Compound, System, Method, Remark, Result
CH2C(CH)NH* → CH2C(CH)N* + H* step on the (101) face of Al/Cu-terminated θ-CuAl2, -, rev-vdW-DF2, not checked against measurements; a pose that displaces a surface atom is lower, reaction energy with each species adsorbed separately -0.45 eV
"Ge(111), with one H on each top Ge atom", "etch step (*Ge)SiH2(OH) → *GeH + SiH(OH)(g) (SiH(OH) leaving), 1.25 nm² cell", rev-vdW-DF2//r2SCAN+rVV10, r2SCAN+rVV10 missed its lab check on desorption, energy change on reaction to the separated products 2.29 eV